DFT results

1. zinc-blende indium phosphide [No. 216], aluminum in an interstitial position, defect charge +2, spin moment 1 μ_B, 1×10²⁰ defects per cm³, phonon-electron scattering not included: PBEsol (partly with r2SCAN force constants) + T-matrix and Boltzmann transport (remark: the same calculation in r2SCAN missed its lab check on dopants that give free carriers; the defect's scattering is probably a little low; leaves out scattering by the defect's spin or reorientation) relative lowering of the 300 K lattice thermal conductivity 56 %, increase in thermal resistivity at 300 K 25 m K/kW
2. step Ta(N(CH₃)₂)5(NH₃)* → Ta(N(CH₃)₂)5(NH₂)* + H* on the (101̄1) facet of ε-TaN with N termination: RPBE//rev-vdW-DF2 (remark: this method puts whole depositions too far uphill) reaction energy for separately adsorbed reactants and products -0.61 eV
3. InGaZnO₄ quenched into the amorphous state at 270 K ps⁻¹, Zn atom (bonded to 4 O; 3.98 Å from the defect) at interstitial H (charge +1; as a hydroxyl; nearest metals Zn at 2.6 Å, In at 2.6 Å, In at 2.7 Å, Zn at 2.9 Å and Ga at 3.2 Å): HSE06 on r2SCAN geometries (remark: such values missed their lab check; a learned potential made the glass; includes a lasting rearrangement of the glass) ⁶⁷Zn quadrupolar coupling constant C_Q 25.4 MHz
4. ZrHCl₃* on Al-terminated D0₂₃ (tI16) ZrAl₃(110): r2SCAN+rVV10//rev-vdW-DF2 (remark: the same calculation in rev-vdW-DF2 missed its lab check) formation energy, ΔE_form, using solid Zr, HCl gas and H₂ gas as references -6.90 eV